Computed values

Cs2OS2Sn in C2/m by r2SCAN + spin-orbit coupling -> VB spin splitting 0.00 meV, valence-band spin-splitting coefficient α 0.00 eV Å, spin splitting ΔCB 0.00 meV, k-linear conduction-band spin-splitting coefficient 0.00 eV Å
O13Si3SrY4 in P63 by r²SCAN -> energy above hull (E_hull) 0.0 meV/atom, atomisation energy per atom 6.87 eV per atom, mass density 4.66 g/cm^3
LaNi2Sb2 in P4/nmm by r²SCAN -> wavelength of the reflectance dip 390 nm, reflectivity at the bottom of the spectral dip 39 %
Zr3Ti2Co3 in Cmcm by r²SCAN -> formation energy from the elements -0.19 eV per atom
YVO4 in Cmcm by r²SCAN -> minimum V–O interatomic distance 1.67 Å, minimum Y–O interatomic distance 2.25 Å
CeGdPt6 in P4/mmm by r²SCAN -> ρλ along the worst axis 24.4 ×10⁻¹⁶ Ω m²
BaCu2Sb2Se6 in P-1 by r2SCAN+rVV10 -> electron mass 9° off the a-axis 0.17 m0, electron effective mass in a direction tilted 8 degrees from the c axis 0.48 m0, conduction-band effective mass 2° off the ac-plane normal 2.6 m0
C2H4CdIN5 in P21/c by r2SCAN+rVV10 -> dE_g/dP 57.6 meV/GPa, calculated V(dE_g/dV) -1.08 eV, calculated rate of change of the minimum vertical gap with the natural logarithm of volume -1.59 eV, K 18.8 GPa
AgInBi in Immm by r2SCAN+rVV10 -> hyperbolic window width 0.00 eV, average interband ε₂ between 800 and 2500 nm 56
Sr2CoCuN in P4/mmm by r²SCAN -> number of 3d electrons per cobalt atom in filled states 7.7, occupied Co 3d band center relative to the Fermi level -2.31 eV, number of 3d electrons per copper atom in filled states 9.9, occupied Cu 3d band center relative to the Fermi level -2.77 eV, number of 2p electrons per nitrogen atom in filled states 4.5, occupied N 2p band center relative to the Fermi level -4.18 eV
Se6TaTl5 in C2/m by r2SCAN+rVV10 -> wavelength of the reflectance dip 430 nm, reflectivity at the bottom of the spectral dip 34 %
C2H6Br2S in P21/c by r2SCAN+rVV10 -> Bader partial charge averaged over C sites -0.18 e, Bader partial charge averaged over H sites 0.10 e, Bader partial charge averaged over S sites 0.27 e, Bader partial charge averaged over Br sites -0.26 e